Calculated properties

tetragonal BaTiN2 (P4/nmm, No. 129), 600 K / DFT-r2SCAN / 50% quantile of the κ_L-weighted phonon frequency distribution for a 100 nm grain size: 97 cm^-1 / 90% quantile of the κ_L-weighted phonon frequency distribution for a 100 nm grain size: 488 cm^-1